Calculated properties

Task: estimate the DFT-HSE06 result for O_i in amorphous InGaZnO4 generated with a cooling rate of 3 K/ps (at a site where it rests at charge 0 as a peroxide ion, with O bonded to Zn at 2.08 Å, Ga at 2.20 Å, Zn at 2.21 Å, and O bonded to Ga at 1.93 Å, In at 2.20 Å) (remark: a learned potential made the glass; not checked against measurements, and a related check on crystals missed; the RPA puts such levels lower in energy; one site in one model).
Answer: trap depth Ec − Et (0/2-) 0.71 eV